Simulation summary

Formula & Symmetry & Case & Theory & Remark & Result \\
\hline
AgAuLiPO$_4$ & I-4, #82 & - & r²SCAN & - & atomic volume 12 Å3/atom \\
Ba$_6$Ge$_2$O & P2$_1$/c, #14 & - & r²SCAN & - & computed E$_{gap}$ (HOMO-LUMO) 0.186 eV \\
scandium gold silicide (ScAu$_2$Si) & Cmcm, #63 & (001)-oriented surface, 10.4 Å thick & r²SCAN & - & work function φ 4.8 eV \\
lanthanum cobalt ruthenium germanide (La$_2$Co$_3$RuGe$_4$) & C222, #21 & - & r²SCAN & - & unit-cell edge length a 5.884 Å; lattice parameter b 5.890 Å; lattice parameter c 10.16 Å \\
Ga$_7$P$_3$As$_2$Sb$_2$ & Cm, #8 & neutral Ga vacancy (VGa) (next to 4 Sb), relative to the pure elements, supercell of 42 atoms & SevenNet-0 (machine-learned potential) & - & ΔE$_f$ 0.4 eV \\
intermetallic CaLaAuZn & F-43m, #216 & Cu replacing Au (CuAu), 1 of 8 replaced & r²SCAN & - & ΔE$_{sub}$ 1.6 eV \\
intermetallic Pd$_3$In (100) surface & Pmmn, #59 & 9.2 Å thick & r²SCAN & - & density of states N(E) averaged over approximately E$_F$ ± 0.2 eV 0.453 states/eV per atom \\
In$_2$Al$_4$PSb$_5$ & P1, #1 & neutral Al vacancy (VAl) (site 4 of 4), relative to the pure elements, supercell of 24 atoms & LDA & doubtful: it includes the strain energy of another functional's geometry & ΔE$_f$ 3.0 eV \\